r2SCAN on r2SCAN+rVV10 geometries run on dried amorphous SiO2, with strained, exposed Si and 1.4 free OH per nm², N atom (bonded to 2 C and Si, and to Si of the surface) of intact adsorbed SiMe3(NEt2), coverage 0.69 per nm² (remark: one small patch, and a learned potential made the glass; the surface is metastable, as it has a lower form) finished: ground-state Bader charge of N = -1.56 e, Bader charge on core-ionised N, counting the hole's positive charge = -1.35 e, increase in the adsorbate's Bader electron population with the core hole (an overestimate of the charge transfer) = 0.14
r2SCAN on r2SCAN+rVV10 geometries run on non-crystalline Si3N4 functionalized with NH2 at 4.3 groups/nm² and NH at 4.3 groups/nm², surface N atom (bonded to 2 H and Si, and to Hf of the adsorbate; donating an H bond to N; level with the adsorbate-free surface's top heavy atom) beside the adsorbed product of the step N-H* + HfCl4 → N-HfCl3* + HCl, coverage 0.86 per nm² (remark: one small patch, and a learned potential made the glass; the surface is metastable, as it has a lower form; the product may have lower forms) finished: ground-state Bader charge of N = -1.67 e, Bader charge on core-ionised N, counting the hole's positive charge = -1.45 e